DFT-LDA gives Tl2Ga2S3Te (P3m1) (under an applied pressure of 1 GPa) a volume of 25 Å³/atom.
DFT (PBEsol) predicts that GaAlBi2 (R3m) has a volume of 32 Å³/atom.
DFT (PBEsol) predicts that MgRh5 (R32) (under an applied pressure of 3 GPa) has a volume of 14 Å³/atom.
DFT (PBEsol) predicts that LuCN2F (Cmcm) has a volume of 11 Å³/atom.